Computed values

Ta2Ru [P4/mmm] by DFT-r2SCAN => electron-phonon resistivity at 300 K 50 μΩ cm
La2AuO2 [I4/mmm] by DFT-PBEsol => electron-phonon resistivity at 300 K 25 μΩ cm
SrAuZnSi2 [I-4m2] by DFT-r2SCAN => electron-phonon resistivity at 300 K 17 μΩ cm
Ba2TiNbO6 [Fm-3m], at 6 GPa by DFT-PBEsol => electron-phonon resistivity at 300 K 13 μΩ cm